We ran LDA on wurtzite Al0.75Sc0.25N with Zn on 2.08% of the cation sites and Si on 2.08% of the cation sites (stress-free, one quasi-random Al34Sc12SiZnN48 cell, single domain) (remark: not checked against measurements) and found that its piezoelectric stress constant e33 is 2.37 C m⁻², its piezoelectric stress constant e31 is -0.76 C m⁻², its piezoelectric stress constant e15 is -0.31 C m⁻² and its effective thin-film piezoelectric coefficient e31,f is -2.11 C m⁻².
We ran r²SCAN on Sc-doped wurtzite AlN (16.7% of cations replaced), dopants in full columns along [0001] (no external stress, supercell composition Al40Sc8N48, one polar domain) and found that its piezoelectric stress constant e33 is 1.95 C m⁻², its piezoelectric stress constant e31 is -0.67 C m⁻², its piezoelectric stress constant e15 is -0.27 C m⁻² and its effective thin-film piezoelectric coefficient e31,f is -1.44 C m⁻².
When HfO2 in the polar orthorhombic Pca2_1 phase (monodomain (101) film at a biaxial strain of -2%, Voigt axes set with 1 on the long axis and 3 on the polarization vector counted from the fluorite structure) is calculated with LDA (remark: not checked against measurements), the piezoelectric stress constant e33 is -1.76 C m⁻², the piezoelectric stress constant e31 is -1.17 C m⁻², the piezoelectric stress constant e32 is -1.66 C m⁻², the piezoelectric stress constant e15 is -0.15 C m⁻² and the piezoelectric stress constant e24 is 0.69 C m⁻².
We ran GGA-PBEsol on Ge-substituted Pca2₁ Hf0.5Zr0.5O2, 6.25% of cation sites ((001) film with ε_xx = ε_yy = -2% in the film plane, one quasirandom Hf15Zr15Ge2O64 supercell, monodomain, index 1 for the long axis, index 3 for the polarization direction relative to fluorite) (remark: not checked against measurements) and found that its piezoelectric stress constant e33 is -1.07 C m⁻², its piezoelectric stress constant e31 is -1.43 C m⁻², its piezoelectric stress constant e32 is -1.85 C m⁻², its piezoelectric stress constant e15 is -0.16 C m⁻² and its piezoelectric stress constant e24 is 0.88 C m⁻².
When wurtzite GaN with Er on 25% of the cation sites (stress-free, one quasi-random Ga36Er12N48 cell, single domain) is calculated with r²SCAN (remark: not checked against measurements), the piezoelectric stress constant e33 is 1.50 C m⁻², the piezoelectric stress constant e31 is -0.57 C m⁻², the piezoelectric stress constant e15 is -0.29 C m⁻² and the effective thin-film piezoelectric coefficient e31,f is -1.24 C m⁻².
When wurtzite-structure AlN containing 8.33 at.% magnesium and 8.33 at.% zirconium relative to total cations ((0001) thin film under +1% biaxial strain, one quasirandom Al40Mg4Zr4N48 supercell, monodomain state) is calculated with r²SCAN (remark: not checked against measurements), the piezoelectric stress constant e33 is 2.10 C m⁻², the piezoelectric stress constant e31 is -0.59 C m⁻², the piezoelectric stress constant e15 is -0.24 C m⁻² and the effective thin-film piezoelectric coefficient e31,f is -1.43 C m⁻².
We ran HSE on wurtzite-structure AlN containing 16.7 at.% gallium and 16.7 at.% yttrium relative to total cations (single-domain, fully relaxed Al32Ga8Y8N48 supercell, one special quasi-random structure) (remark: not checked against measurements) and found that its piezoelectric stress constant e33 is 1.70 C m⁻², its piezoelectric stress constant e31 is -0.64 C m⁻², its piezoelectric stress constant e15 is -0.38 C m⁻² and its effective thin-film piezoelectric coefficient e31,f is -1.32 C m⁻².
We ran r²SCAN+rVV10 on Yb-substituted wurtzite GaN (25% cation-site substitution) (single-domain, fully relaxed Ga36Yb12N48 supercell, one special quasi-random structure) (remark: not checked against measurements) and found that its piezoelectric stress constant e33 is 1.60 C m⁻², its piezoelectric stress constant e31 is -0.59 C m⁻², its piezoelectric stress constant e15 is -0.31 C m⁻² and its effective thin-film piezoelectric coefficient e31,f is -1.34 C m⁻².
We ran LDA on Ca-substituted wurtzite ZnS (16.7% cation-site substitution) (single-domain, fully relaxed Zn40Ca8S48 supercell, one special quasi-random structure) (remark: not checked against measurements; functionals disagree widely) and found that its piezoelectric stress constant e33 is 0.90 C m⁻².
When Y-substituted wurtzite Al0.83Sc0.17N (4.17% cation-site substitution) (single-domain, fully relaxed Al38Sc8Y2N48 supercell, one special quasi-random structure) is calculated with HSE (remark: not checked against measurements), the piezoelectric stress constant e33 is 1.99 C m⁻², the piezoelectric stress constant e31 is -0.69 C m⁻², the piezoelectric stress constant e15 is -0.31 C m⁻² and the effective thin-film piezoelectric coefficient e31,f is -1.61 C m⁻².
When wurtzite-structure AlN containing 8.33 at.% strontium and 8.33 at.% titanium relative to total cations (single-domain, fully relaxed Al40Sr4Ti4N48 supercell, one special quasi-random structure) is calculated with r²SCAN+rVV10 (remark: not checked against measurements), the piezoelectric stress constant e33 is 1.49 C m⁻², the piezoelectric stress constant e31 is -0.48 C m⁻², the piezoelectric stress constant e15 is -0.36 C m⁻² and the effective thin-film piezoelectric coefficient e31,f is -1.04 C m⁻².
When Ge-substituted Pca2₁ ZrO2, 6.25% of cation sites ((111) film with ε_xx = ε_yy = +1% in the film plane, one quasirandom Zr30Ge2O64 supercell, monodomain, index 1 for the long axis, index 3 for the polarization direction relative to fluorite) is calculated with GGA-PBEsol (remark: not checked against measurements), the piezoelectric stress constant e33 is -1.81 C m⁻², the piezoelectric stress constant e31 is -2.44 C m⁻², the piezoelectric stress constant e32 is -2.09 C m⁻², the piezoelectric stress constant e15 is -0.46 C m⁻² and the piezoelectric stress constant e24 is 0.92 C m⁻².
We ran r²SCAN+rVV10 on wurtzite-structure ZnO containing 4.17 at.% sodium and 4.17 at.% scandium relative to total cations (single-domain, fully relaxed Zn44Na2Sc2O48 supercell, one special quasi-random structure) (remark: not checked against measurements) and found that its piezoelectric stress constant e33 is 1.44 C m⁻², its piezoelectric stress constant e31 is -0.64 C m⁻², its piezoelectric stress constant e15 is -0.49 C m⁻² and its effective thin-film piezoelectric coefficient e31,f is -1.49 C m⁻².
We ran r²SCAN+rVV10 on polar orthorhombic (Pca21) Hf0.5Zr0.5O2 with In on 6.25% of the cation sites and Ta on 6.25% of the cation sites (stress-free, one quasi-random Hf14Zr14In2Ta2O64 cell, single domain, axis 1 the long one and 3 along the polarization as counted from fluorite) (remark: not checked against measurements) and found that its piezoelectric stress constant e33 is -1.55 C m⁻², its piezoelectric stress constant e31 is -1.89 C m⁻², its piezoelectric stress constant e32 is -1.62 C m⁻², its piezoelectric stress constant e15 is -0.27 C m⁻² and its piezoelectric stress constant e24 is 0.67 C m⁻².
When O-deficient orthorhombic Pca2_1 Hf0.25Zr0.75O2 with uncompensated vacancies on 3.12% of the O sites (zero stress, single Zr24Hf8O62 SQS, single domain, axis 1 ∥ long axis, axis 3 ∥ P (fluorite reference)) is calculated with GGA-PBEsol (remark: not checked against measurements), the piezoelectric stress constant e33 is -1.83 C m⁻², the piezoelectric stress constant e31 is -1.38 C m⁻², the piezoelectric stress constant e32 is -1.62 C m⁻², the piezoelectric stress constant e15 is -0.23 C m⁻² and the piezoelectric stress constant e24 is 0.74 C m⁻².
When Y-doped polar orthorhombic Hf0.5Zr0.5O2 (Pca2₁) with Y on 6.25% of cation sites and charge-compensating vacancies on 1.56% of O sites ((001) film with ε_xx = ε_yy = -1% in the film plane, one quasirandom Hf15Zr15Y2O63 supercell, monodomain, index 1 for the long axis, index 3 for the polarization direction relative to fluorite) is calculated with LDA (remark: not checked against measurements), the piezoelectric stress constant e33 is -1.28 C m⁻², the piezoelectric stress constant e31 is -0.56 C m⁻², the piezoelectric stress constant e32 is -1.50 C m⁻², the piezoelectric stress constant e15 is 0.00 C m⁻² and the piezoelectric stress constant e24 is 0.80 C m⁻².
When wurtzite-structure AlN containing 16.7 at.% calcium and 8.33 at.% vanadium relative to total cations (single-domain, fully relaxed Al36Ca8V4N48 supercell, one special quasi-random structure) is calculated with HSE (remark: not checked against measurements), the piezoelectric stress constant e33 is 1.39 C m⁻², the piezoelectric stress constant e31 is -0.46 C m⁻², the piezoelectric stress constant e15 is -0.35 C m⁻² and the effective thin-film piezoelectric coefficient e31,f is -1.05 C m⁻².
When Sc-substituted wurtzite GaN (8.33% cation-site substitution) (single-domain, fully relaxed Ga44Sc4N48 supercell, one special quasi-random structure) is calculated with HSE (remark: not checked against measurements), the piezoelectric stress constant e33 is 0.96 C m⁻², the piezoelectric stress constant e31 is -0.45 C m⁻², the piezoelectric stress constant e15 is -0.28 C m⁻² and the effective thin-film piezoelectric coefficient e31,f is -0.74 C m⁻².
We ran r²SCAN+rVV10 on wurtzite-structure AlN containing 12.5 at.% beryllium and 12.5 at.% tin relative to total cations (single-domain, fully relaxed Al36Be6Sn6N48 supercell, one special quasi-random structure) (remark: not checked against measurements) and found that its piezoelectric stress constant e33 is 1.55 C m⁻², its piezoelectric stress constant e31 is -0.59 C m⁻², its piezoelectric stress constant e15 is -0.30 C m⁻² and its effective thin-film piezoelectric coefficient e31,f is -1.08 C m⁻².
We ran HSE on polar orthorhombic (Pca21) HfO2 with Al on 3.12% of the cation sites and F on 1.56% of the anion sites (zero stress, single Hf31AlO63F SQS, single domain, axis 1 ∥ long axis, axis 3 ∥ P (fluorite reference)) (remark: not checked against measurements) and found that its piezoelectric stress constant e33 is -1.34 C m⁻², its piezoelectric stress constant e31 is -2.18 C m⁻², its piezoelectric stress constant e32 is -1.50 C m⁻², its piezoelectric stress constant e15 is -0.42 C m⁻² and its piezoelectric stress constant e24 is 0.48 C m⁻².
We ran r²SCAN on Y-doped polar orthorhombic ZrO2 (Pca2₁) with Y on 6.25% of cation sites and charge-compensating vacancies on 1.56% of O sites (zero stress, single Zr30Y2O63 SQS, single domain, axis 1 ∥ long axis, axis 3 ∥ P (fluorite reference)) (remark: not checked against measurements) and found that its piezoelectric stress constant e33 is -1.31 C m⁻², its piezoelectric stress constant e31 is -1.51 C m⁻², its piezoelectric stress constant e32 is -1.75 C m⁻², its piezoelectric stress constant e15 is -0.23 C m⁻² and its piezoelectric stress constant e24 is 0.71 C m⁻².
When wurtzite-structure AlN containing 12.5 at.% zinc and 12.5 at.% tin relative to total cations (single-domain, fully relaxed Al36Zn6Sn6N48 supercell, one special quasi-random structure) is calculated with r²SCAN (remark: not checked against measurements), the piezoelectric stress constant e33 is 1.39 C m⁻², the piezoelectric stress constant e31 is -0.60 C m⁻², the piezoelectric stress constant e15 is -0.34 C m⁻² and the effective thin-film piezoelectric coefficient e31,f is -1.01 C m⁻².
When Lu-substituted wurtzite AlN (16.7% cation-site substitution) ((0001) thin film under +2% biaxial strain, one quasirandom Al40Lu8N48 supercell, monodomain state) is calculated with r²SCAN+rVV10 (remark: not checked against measurements), the piezoelectric stress constant e33 is 2.33 C m⁻², the piezoelectric stress constant e31 is -0.62 C m⁻², the piezoelectric stress constant e15 is -0.18 C m⁻² and the effective thin-film piezoelectric coefficient e31,f is -1.71 C m⁻².
We ran r²SCAN on polar orthorhombic (Pca21) Hf0.5Zr0.5O2 ((111) film at 0% biaxial strain, one quasi-random Hf16Zr16O64 cell, single domain, axis 1 the long one and 3 along the polarization as counted from fluorite) (remark: not checked against measurements) and found that its piezoelectric stress constant e33 is -1.37 C m⁻², its piezoelectric stress constant e31 is -1.86 C m⁻², its piezoelectric stress constant e32 is -1.65 C m⁻², its piezoelectric stress constant e15 is -0.29 C m⁻² and its piezoelectric stress constant e24 is 0.68 C m⁻².